DFT results

We ran r2SCAN+U on CdFeF4 (C2/c) and found that its calculated density is 5.37 g cm⁻³ and its signed distance to the hull of all other phases (positive above) is 29 meV/atom. We ran r2SCAN+rVV10 on rhombohedral double perovskite TaBiBa2O6 and found that its calculated density is 8.09 g cm⁻³, its signed distance to the hull of all other phases (positive above) is 6 meV/atom and its cohesive energy per atom is 6.08 eV/atom. We ran r2SCAN+U on molybdenum oxide (Mo2O3) (R-3c) and found that its calculated density is 6.62 g cm⁻³. When yttrium rhodium silicide (YRh3Si2) (Imma) is calculated with r2SCAN, the calculated density is 7.99 g cm⁻³, the signed distance to the hull of all other phases (positive above) is -51 meV/atom, the cohesive energy per atom is 6.09 eV/atom and the electronic DOS g(E_F) is 0.16 per eV per atom. When LaKGeS4 (P21) is calculated with PBE, the calculated density is 3.21 g cm⁻³, the signed distance to the hull of all other phases (positive above) is -30 meV/atom and the cohesive energy per atom is 4.33 eV/atom. When magnesium manganese arsenide (MgMn5As4) (P-4m2) is calculated with r2SCAN, the calculated density is 4.69 g cm⁻³ and the cohesive energy per atom is 3.42 eV/atom. When sodium zinc aluminum arsenide (NaZnAlAs2) (P3m1) is calculated with r2SCAN, the calculated density is 4.13 g cm⁻³, the signed distance to the hull of all other phases (positive above) is -5 meV/atom and the cohesive energy per atom is 2.96 eV/atom. We ran PBE on Fe2O(SO4)F2 (Ima2) and found that its calculated density is 2.70 g cm⁻³ and its cohesive energy per atom is 4.56 eV/atom. When lithium chromium fluoride (LiCrF4) (P2/c) is calculated with r2SCAN+U, the calculated density is 3.58 g cm⁻³ and the signed distance to the hull of all other phases (positive above) is 12 meV/atom. When LuU2N3 (I4/mmm) is calculated with r2SCAN, the calculated density is 13.53 g cm⁻³, the signed distance to the hull of all other phases (positive above) is 19 meV/atom, the cohesive energy per atom is 6.62 eV/atom and the electronic DOS g(E_F) is 0.71 per eV per atom. When TiH (F-43m) is calculated with r2SCAN, the calculated density is 4.02 g cm⁻³, the signed distance to the hull of all other phases (positive above) is 72 meV/atom, the cohesive energy per atom is 3.86 eV/atom and the electronic DOS g(E_F) is 0.76 per eV per atom. We ran r2SCAN on KSr2Bi6 (Cmcm) and found that its calculated density is 7.78 g cm⁻³, its signed distance to the hull of all other phases (positive above) is 45 meV/atom, its cohesive energy per atom is 2.56 eV/atom and its electronic DOS g(E_F) is 0.43 per eV per atom.